DFT results

| Compound | Space group | System | Method | Site-projected net spin of p character (PAW sphere) [electrons] |
|---|---|---|---|---|
| monoclinic ZrO2 | P21/c | Os on Zr's site, charge +2, spin 1, about C1 symmetry, nucleus: O with 1 Os at 1.88 Å and 2 Zr at 2.24 to 2.29 Å, 1.88 Å from the atom with the most spin | HSE06 hybrid DFT | 0.106 |
| alpha-quartz SiO2 | P3221 | Zr on Si's site next to interstitial F, charge 0, spin 1/2, about C1 symmetry, nucleus: O with 2 Si at 1.61 Å, 2.42 Å from the atom with the most spin | HSE06 hybrid DFT | 0.039 |
| gallium(III) nitride (GaN) | - | Ir_Ga, charge +1, spin 1/2, about Cs symmetry, nucleus: N with 1 Ir at 1.97 Å and 3 Ga at 1.98 to 1.99 Å, 1.97 Å from the atom with the most spin | HSE06 hybrid DFT | 0.026 |
| α-Al2O3 | R-3c | Ni on Al's site, charge 0, spin 1/2, about C1 symmetry, nucleus: O with 3 Al at 1.88 to 2.00 Å and 1 Ni at 1.89 Å, 1.89 Å from the atom with the most spin | HSE06 hybrid DFT | -0.035 |
| baddeleyite-type hafnia | - | Ir_Hf, charge 0, spin 1/2, about C1 symmetry, nucleus: O with 1 Ir at 2.09 Å and 3 Hf at 2.17 to 2.29 Å, 2.09 Å from the atom with the most spin | HSE06 hybrid DFT | 0.027 |
| cubic Y2O3 | Ia-3 | Al on Y's site next to N on O's site, charge +2, spin 1/2, on the Y site with 6 O at a mean 2.28 Å, about C1 symmetry, nucleus: N with 1 O at 1.39 Å, 1 Al at 1.92 Å and 1 Y at 2.39 Å, part of the defect and with the most spin | HSE06 hybrid DFT | 0.504 |
| aluminum nitride (AlN) | - | S_N-Zn_Al associate, charge +1, spin 1/2, about Cs symmetry, nucleus: N with 3 Al at 1.91 Å and 1 Zn at 2.14 Å, with the most spin | HSE06 hybrid DFT | 0.396 |
| magnesia (MgO) | - | Co_Mg, charge 0, spin 3/2, about D2h symmetry, nucleus: O with 5 Mg at 2.08 to 2.10 Å and 1 Co at 2.13 Å, 2.13 Å from the atom with the most spin, mean of 4 alike | HSE06 hybrid DFT | 0.034 |